Simulation summary

Q: What does r2SCAN+rVV10 give for SiMeCl3 adsorbed on Ru(0001), with a quarter layer of O in hcp hollows (2×2) (undissociated, 0.99 molecules/nm²) (remark: at best metastable, as a reacted form is lower in r2SCAN+rVV10)?
A: The shortest Cl-Ru bond length between adsorbate and surface is 2.60 angstrom, the maximum change in Si–Cl bond length upon adsorption is 0.059 angstrom, the maximum change in Si–C bond length upon adsorption is -0.006 angstrom and the maximum change in C–H bond length upon adsorption is 0.001 angstrom.

Q: What does rev-vdW-DF2 give for trimethylchlorosilane (TMCS) on a bare (110)-oriented RuO<sub>2</sub> substrate (undissociated, 0.85 molecules/nm²) (remark: at best metastable, as a reacted form is lower in r2SCAN+rVV10)?
A: The shortest Cl-Ru bond length between adsorbate and surface is 2.53 angstrom.

Q: What does r2SCAN+rVV10 give for HCl on unpassivated RuAl(110) (undissociated, 1.00 molecules/nm²) (remark: at best metastable, as a reacted form is lower in r2SCAN+rVV10)?
A: The shortest Cl-Ru bond length between adsorbate and surface is 2.56 angstrom and the maximum change in Cl–H bond length upon adsorption is 0.012 angstrom.